Computed values

Calculations on the (100) YPt2GaSi surface in P4/nmm, No. 129 (thickness t = 4.1 Å) with BEEF-vdW yield a work function of 4.21 eV.

With HISS, we obtain for a neutral Ge vacancy in a sheet of NbGeTe4 (36-atom cell) (remark: doubtful) a work function of 4.81 eV.

Calculations on the (010) In6Ga2Bi surface in C2/m, No. 12 (thickness t = 9.4 Å) with HISS yield a work function of 4.09 eV.

Calculations on a (110) film of MgPtIn (about 11 Å thick, with Cd for the outermost In) with r2SCAN yield a work function of 3.89 eV.

Calculations on the (010) cobalt(II) pyrovanadate surface in C2/m, No. 12 (thickness t = 4.2 Å) with PBEsol yield a work function of 5.47 eV.

With PBEsol, we obtain for the (11-20) surface of WMoSi2C4 in P3m1 (6.2 Å film) a work function of 4.84 eV.

Calculations on the (001) gallium(II) oxide surface in P41212, No. 92 (thickness t = 13.5 Å) with r2SCAN+SOC yield a work function of 5.41 eV.

With LDA, we obtain for the (010) SrPt2As2 surface in P21/c, No. 14 (thickness t = 8.9 Å) a work function of 4.18 eV.

With HSE06, we obtain for a (101) film of Ta3B2 (around 9 angstroms thick, outermost tantalum swapped out for hafnium) a work function of 3.54 eV.

With HSE06, we obtain for the (100) HfZrCoSi2 surface in I-4m2, No. 119 (thickness t = 3.8 Å) (remark: doubtful) a work function of 3.59 eV.

Calculations on the (100) MoPt3 surface in I4/mmm, No. 139 (thickness t = 7.7 Å) with mBEEF yield a work function of 5.47 eV.

Calculations on the (11-20) CoPt2Ni surface in R-3m, No. 166 (thickness t = 6.7 Å) with HISS yield a work function of 4.66 eV.

Calculations on a (100) film of Mg2Zn2Al (thickness: approx. 13 Å, indexing: ordered cell, substitution: Ca for outermost Mg) with HISS yield a work function of 2.83 eV.

Calculations on the (110) Hf3ZnO surface in Cmcm, No. 63 (thickness t = 9.6 Å) with HSE06 yield a work function of 3.63 eV.

With optPBE-vdW, we obtain for a sheet of niobium(IV) fluoride in I4/mmm, No. 139 (1-layer slab) a work function of 5.54 eV.

With r2SCAN+D3(BJ), we obtain for a sheet of HfVS2Se2 in C2/m (1 layer) a work function of 6.03 eV.

With HSE06, we obtain for the (101) surface of BaCu2P2 in I4/mmm (11.3 Å film) a work function of 4.65 eV.

With PBEsol, we obtain for the (11-20) YScPd4Sn2 surface in R-3m, No. 166 (thickness t = 6.9 Å) a work function of 3.83 eV.

With HSE06, we obtain for the (100) GeSiC2 surface in Ama2, No. 40 (thickness t = 10.6 Å) a work function of 4.96 eV.

Calculations on the (110) WTiO4 surface in I41md, No. 109 (thickness t = 4.7 Å) with PBEsol yield a work function of 4.92 eV.

Calculations on the (010) Pd4BiAs3 surface in Imm2, No. 44 (thickness t = 6.0 Å) with HSE06 yield a work function of 5.11 eV.

Calculations on the (001) surface of Ca3Pd2As4 in C2/m (16.1 Å film) with HSE06 yield a work function of 4.37 eV.

Calculations on a (10-10) film of Ti4Nb3Pt2 (about 8 Å thick (on the ordered crystal's own axes), with Ni for the outermost Pt) with PBEsol yield a work function of 3.86 eV.

With r2SCAN, we obtain for the (010) FrHPo surface in Amm2, No. 38 (thickness t = 9.4 Å) (remark: doubtful) a work function of 3.21 eV.